Q: What does HSE06 give for the (11-20) surface of TiNb2N3 (P-6m2) (8.7 Å film)?
A: The calculated E_g is 0.00 eV.

Task: estimate the SG4 result for the neutral indium self-interstitial (In(i)) in In3 Ru1 Y1 (No. 221) (30-atom cell).
Answer: density of states within about 0.4 eV of the Fermi energy 0.399 states/eV per atom

Q: What does LDA give for the (11-20) surface of GaAl3AsSb3 (P3m1) (4.3 Å film)?
A: The CBM depth below vacuum is 3.93 eV.

Q: What does HSE06 give for a neutral tin-site vacancy (VSn) (next to 12 Cu and 4 Sn) in Cu8 Sc1 Sn3 (No. 156) (36-atom cell)?
A: The density of states within about 0.4 eV of the Fermi energy is 0.278 states/eV per atom.

Task: estimate the r2SCAN+rVV10 result for a selenium dopant on an antimony site (SeSb) (site 1 of 3) in ordered Ga0.8Al0.2Sb (No. 119) (1 in 15) (remark: doubtful: it includes the strain energy of another functional's geometry).
Answer: substitution energy E_sub 0.07 eV

Q: What does r2SCAN give for a copper dopant on a cadmium site (CuCd) in As1 Ca2 Cd1 Sb1 (No. 36) (1 in 6)?
A: The a-axis length is 4.415 Å, the b-axis lattice constant is 16.31 Å, the unit-cell parameter c is 7.619 Å, the doped-site bond distance d_avg, averaged over the 4 nearest neighbours is 2.667 Å and the change in cell volume per atom is -1.912 %.

Q: What does HSE06 give for a neutral Mg vacancy (site 1 of 3) in Mg3Cd3S4Te2 (Pm) (24-atom cell) (remark: doubtful: the moment doesn't fit the electron count, so bands are partly filled on this k-mesh)?
A: The calculated largest energy gap near the Fermi level is 1.631 eV, the calculated ε(lowest unoccupied) − ε(highest occupied) is 0.000 eV, the total magnetic moment per cell is 1 μB and the largest local spin magnetic moment μ_spin is 0.435 μB.

Q: What does N12-SX give for the (001) surface plane of arsenopyrite-type FeAsTe (11.2 Å film)?
A: The WF is 4.52 eV.

Task: estimate the HSE06 result for the (110) surface plane of Ga1 O4 Ta1 (No. 12) (7.2 Å film).
Answer: avg. NN distance r_NN 1.858 Å, height difference between the highest and lowest nuclei in the film 6.046 Å and shortest interatomic contact 1.776 Å

Task: estimate the HSE06 result for a bromine dopant on an iodine site (BrI) (site 2 of 2) in I6 K2 Sc1 Tl1 (No. 146) (1 in 24).
Answer: calculated largest energy gap near the Fermi level 3.328 eV and calculated ε(lowest unoccupied) − ε(highest occupied) 3.328 eV

Q: What does PBEsol+DMFT give for the (001) surface plane of F6 Ti1 Y1 (No. 225) (4.1 Å film)?
A: The calculated E_g is 1.64 eV.

Q: What does PBEsol give for the (010) surface plane of Pb5 Sn1 Te6 (No. 12) (20.4 Å film)?
A: The ionization energy is 4.46 eV.